DFT results

Compound & Space group & System & Theory & Remark & Result \\
\hline
TaMoSi (tantalum molybdenum silicide) & Ima2 & (010) face, slab thickness = 6.0 Å & HSE & doubtful: it includes the strain energy of another functional's geometry & surface energy 3.21 J/m2 \\
TaNbAs$_{2}$ (tantalum niobium arsenide) & Imm2 & neutral Ta$_\text{Nb}$ center, -2.4% biaxial strain in the (001) plane ({001} in the parent tetragonal cell), 36-atom supercell & HSE & - & calculated gap between filled and empty levels 0.000 eV \\
In2BiSb3 & P-6m2 & - & PET-OMat-S (machine-learned potential) & - & formation energy 0.09 eV/atom \\
KMnF$_{2}$Cl$_{2}$ & C2/m & neutral Va$_\text{K}$ center, periodic cell with 24 atoms & BEEF-vdW & not the ground state & net spin moment of the cell 15 μB; largest spin moment on one atom 3.514 μB \\
CaGeO3 wollastonite & P-1 & Pt substituting for Ge (site 2 of 3), 1 in 6 & HSE & - & calculated widest gap near the Fermi level 1.968 eV; calculated gap between filled and empty levels 1.915 eV; net spin moment of the cell 2 μB; largest spin moment on one atom 0.730 μB \\
RbMgMnCl6 & C2 & - & GGA-PBEsol & - & magnetic moment 0.44 μB/atom \\
CsBH4 & - & (001) film, about 14 Å thick (on the ordered crystal's own axes) & GW (G₀W₀@PBEsol) & doubtful & calculated smallest direct gap 8.564 eV \\
TiSi (titanium silicide) & Cmmm & - & PET-OMat-S (machine-learned potential) & doubtful: a label or description may not fit the structure that was computed & volume 14.6 Å³/atom \\
In$_{5}$S$_{7}$ (indium sulfide) & C2/m & (110) face, slab thickness = 3.6 Å & PBEsol+D3(BJ) & - & calculated band gap 0.00 eV \\
intermetallic Sr$_{5}$Mg & R32 & La$_\text{Sr}$ center (next to 3 Mg and 9 Sr), substitution level 1/20 & GGA-PBEsol & - & density of states within about 0.4 eV of the Fermi level 1.337 states/eV per atom \\
Ba2CuGe2O7 & P-421m & - & MACE-MPA-0 (machine-learned potential) & - & formation energy -2.13 eV/atom \\
A15 Nb$_{3}$Au & - & - & TASK & - & density of states within about 0.4 eV of the Fermi level 1.095 states/eV per atom \\
Bi$_{4}$As$_{3}$ (bismuth arsenide) & R$\bar{3}$m & Mg$_\text{Bi}$ center (3-fold site), substitution level 1/16 & MACE-MPA-0 (machine-learned potential) & - & substitution energy -0.72 eV \\
Ti$_{2}$Co$_{6}$B (titanium cobalt boride) & Fm$\bar{3}$m & (111) face, slab thickness = 4.2 Å & r²SCAN & doubtful & magnetic moment 0.65 μB/atom \\
TaW2Mo3 & P4/mmm & - & GGA-PBEsol & - & density of states within about 0.4 eV of the Fermi level 0.498 states/eV per atom \\
TaSnSe$_{2}$ (tantalum tin selenide) & P$\bar{6}$m2 & - & GGA-PBEsol & without LO-TO splitting & highest zone-center phonon 282 cm-1 \\
La$_{2}$H$_{2}$Cl$_{3}$I & P3m1 & neutral La$_\text{i}$ center, periodic cell with 32 atoms & rVV10 & doubtful: the moment doesn't fit the electron count, so bands are partly filled on this k-mesh & net spin moment of the cell 2.096 μB; largest spin moment on one atom 0.299 μB \\
intermetallic MnCu$_{2}$Ga & Fm$\bar{3}$m & (110) face, slab thickness = 4.1 Å & BEEF-vdW & - & density of states within about 0.2 eV of the Fermi level 0.542 states/eV per atom; spin polarisation near the Fermi level -14.99 %; largest spin moment on one atom 3.899 μB \\
Ni9InSn2 & P4/mmm & - & r²SCAN & - & density of states within about 0.4 eV of the Fermi level 0.718 states/eV per atom; spin polarisation near the Fermi level -31.14 %; largest spin moment on one atom 0.342 μB \\
Ca$_{4}$BiTe$_{2}$Br & I4/mmm & - & GGA-PBEsol & - & formation energy -1.52 eV/atom \\
Ti$_{2}$Ni$_{3}$Si$_{4}$ (titanium nickel silicide) & P$\bar{3}$m1 & - & PET-OMat-S (machine-learned potential) & - & bulk modulus 141 GPa \\
rock-salt CrN & Fm$\bar{3}$m & (001) face, slab thickness = 6.1 Å & PBEsol+SOC & not the ground state & surface energy 0.95 J/m2 \\
CuCdHgAlS4 & I-4 & - & HSE & - & density 5.060 g/cm³; mean distance to the nearest neighbour 2.345 Å; lattice constant a 5.608 Å; lattice constant c 11.10 Å; mean distance from Hg to its 4 nearest neighbours 2.569 Å; mean distance from Cd to its 4 nearest neighbours 2.539 Å \\
Zr4Ni7PdSb4 & Cmc21 & far pair & GGA-PBEsol & - & density of states within about 0.4 eV of the Fermi level 0.605 states/eV per atom; interaction energy of the pair (negative for attraction) -0.041 eV \\
intermetallic Fe$_{3}$PtPd$_{3}$Ni$_{5}$ & Pm & neutral Pt$_\text{Fe}$ center (next to 6 Ni, 4 Pd and 2 Pt), 24-site supercell, all Δμ = 0 relative to the elemental phases & r2SCAN+rVV10 & doubtful: it includes the strain energy of another functional's geometry & formation energy 0.49 eV \\
intermetallic Ba$_{3}$SrPt$_{3}$ & R$\bar{3}$ & (0001) face, slab thickness = 12.0 Å & DFT-LDA & doubtful: it includes the strain energy of another functional's geometry & surface energy 0.52 J/m2 \\
RuCo2CuAl4 & I4/mmm & (100) surface, 5.9 Å film & HSE03 & - & magnetic moment 0.31 μB/atom \\
NaMoF6 & Fm-3m & (001) surface, 12.6 Å film & HSE & - & ionization potential 7.30 eV \\
NiGaO$_{3}$ (nickel gallium oxide) & R$\bar{3}$ & - & GGA-PBEsol & without LO-TO splitting & highest zone-center phonon 630 cm-1 \\
Cd$_{4}$HgO$_{5}$ (cadmium mercury oxide) & C2/m & (100) face, slab thickness = 19.3 Å & DFT-LDA & doubtful: it includes the strain energy of another functional's geometry & surface energy 1.51 J/m2 \\
tetrataenite (FeNi) & - & (110) face, slab thickness = 7.0 Å & MACE-MPA-0 (machine-learned potential) & - & surface energy 2.57 J/m2 \\
Na4Al2Sc2Te5Se3 & Cm & - & HSE & - & density 4.432 g/cm³; mean distance to the nearest neighbour 2.808 Å; lattice constant a 14.12 Å; lattice constant b 8.041 Å; lattice constant c 8.656 Å; β of the conventional cell 122.1 ° \\